## initially bare bixbyite Y₂O₃(111) surface at an adsorbed HBr coverage of 4.6 nm⁻², removal of one surface atom as YBr3(g), cell area 1.94 nm²
r2SCAN+rVV10 results
remark: not checked against measurements; a rebuilt layer, which a real surface needn't reach; an upper bound
ΔE_removal at the most favorable site found, with any ligands drawn from the surface: 6.84 eV

## Ir(100) + 6.8 F/nm² (adsorbed on the bare surface), removal of one surface atom as IrF4(g), cell area 1.18 nm²
r2SCAN+rVV10 results
remark: not checked against measurements; an upper bound
ΔE_removal at the most favorable site found, with any ligands drawn from the surface: 6.07 eV

## initially bare tetragonal SrTiO3(001), TiO2-ended, after adsorbing 2.5 HF per nm², removal of one surface atom as SrF2(g), 1.21 nm² cell
rev-vdW-DF2//r2SCAN+rVV10 results
remark: not checked against measurements; a rebuilt layer, which a real surface needn't reach; an upper bound
ΔE_removal at the most favorable site found, with any ligands drawn from the surface: 4.53 eV

## F- and NH-bearing amorphous Si₃N₄, restructured, with 6.9 HF/nm² adsorbed, removal of one surface atom as NH3(g), cell area 1.16 nm²
rev-vdW-DF2//r2SCAN+rVV10 results
remark: not checked against measurements; a rebuilt layer, which a real surface needn't reach; an upper bound; one patch of a glass that a learned potential made
ΔE_removal at the most favorable site found, with any ligands drawn from the surface: 0.50 eV

## (0001) face of 4H-SiC with one H on each top Si atom, after adsorbing 12.2 H atoms per nm², removal of one surface atom as SiH3(g), cell area 0.98 nm²
RPBE//r2SCAN+rVV10 results
remark: not checked against measurements; a rebuilt layer, which a real surface needn't reach; an upper bound; on the hexagonally stacked one of this polytype's two terraces
ΔE_removal at the most favorable site found, with any ligands drawn from the surface: 2.76 eV

## initially bare cubic TaN(100), after replacing 5.2 N per nm² by 2 O each, removal of one surface atom as Ta(g), 0.77 nm² cell
RPBE//r2SCAN+rVV10 results
remark: not checked against measurements; a rebuilt layer, which a real surface needn't reach; an upper bound; r2SCAN+rVV10's magnetism here may be an artefact; the slab may be too thin; the starting surface has a lower form
ΔE_removal at the most favorable site found, with any ligands drawn from the surface: 10.31 eV

## H-terminated diamond(100)-(2×1), one H per dimer atom, after adsorption of 3.0 HCl per nm², removal of one surface atom as CH2(g), cell area 1.01 nm²
HSE06//r2SCAN+rVV10 results
remark: not checked against measurements; a rebuilt layer, which a real surface needn't reach; an upper bound
ΔE_removal at the most favorable site found, with any ligands drawn from the surface: 6.15 eV

## Cl adsorbed on clean In₀.₅Ga₀.₅As(110), coverage 16.5 nm⁻², removal of one surface atom as InCl3(g), cell area 1.46 nm²
r2SCAN+rVV10 results
remark: not checked against measurements; a rebuilt layer, which a real surface needn't reach; an upper bound; the alloy is an ordered stand-in
ΔE_removal at the most favorable site found, with any ligands drawn from the surface: 1.83 eV

## W(110) + 14.2 Br/nm² (adsorbed on the bare surface), removal of one surface atom as WBr4(g), cell area 0.85 nm²
rev-vdW-DF2//r2SCAN+rVV10 results
remark: not checked against measurements; a rebuilt layer, which a real surface needn't reach; an upper bound
ΔE_removal at the most favorable site found, with any ligands drawn from the surface: 0.03 eV

## initially bare GaAs(110), after adsorbing 5.9 H per nm², removal of one surface atom as GaH3(g), 1.35 nm² cell
r2SCAN+rVV10 results
remark: not checked against measurements; an upper bound
ΔE_removal at the most favorable site found, with any ligands drawn from the surface: 3.98 eV

## initially bare Pd(111), after adsorbing 7.6 O per nm², removal of one surface atom as PdO(g), 0.79 nm² cell
RPBE//r2SCAN+rVV10 results
remark: not checked against measurements; a rebuilt layer, which a real surface needn't reach; an upper bound; its electronic state is in doubt; r2SCAN+rVV10's magnetism here may be an artefact
ΔE_removal at the most favorable site found, with any ligands drawn from the surface: 3.31 eV

## GaN(0001), with three F for every four top Ga atoms, after adsorbing 1.9 HF per nm², removal of one surface atom as GaF3(g), 1.05 nm² cell
HSE06//r2SCAN+rVV10 results
remark: not checked against measurements; a rebuilt layer, which a real surface needn't reach; an upper bound; the polar slab has an unscreened field
ΔE_removal at the most favorable site found, with any ligands drawn from the surface: 3.96 eV

## F adsorbed on clean HfN(100), coverage 29.4 nm⁻², removal of one surface atom as NF3(g), cell area 0.81 nm²
r2SCAN+rVV10 results
remark: not checked against measurements; a rebuilt layer, which a real surface needn't reach; an upper bound; its electronic state is in doubt; the slab may be too thin
ΔE_removal at the most favorable site found, with any ligands drawn from the surface: 14.15 eV

## initially bare Au(100), after adsorbing 11.9 F per nm², removal of one surface atom as AuF3(g), 1.34 nm² cell
RPBE//r2SCAN+rVV10 results
remark: not checked against measurements; a rebuilt layer, which a real surface needn't reach; an upper bound
ΔE_removal at the most favorable site found, with any ligands drawn from the surface: 1.20 eV

## Si(111) with a full top-site H termination (one H per top Si atom) after adsorbing 5.2 HF per nm², removal of one surface atom as SiF2(g), cell area 1.15 nm²
HSE06//r2SCAN+rVV10 results
remark: not checked against measurements; a rebuilt layer, which a real surface needn't reach; an upper bound
ΔE_removal at the most favorable site found, with any ligands drawn from the surface: 1.82 eV

## initially bare Rh(100), after adsorbing 7.0 I per nm², removal of one surface atom as Rh(g), 1.15 nm² cell
rev-vdW-DF2//r2SCAN+rVV10 results
remark: not checked against measurements; an upper bound; r2SCAN+rVV10's magnetism here may be an artefact
ΔE_removal at the most favorable site found, with any ligands drawn from the surface: 6.29 eV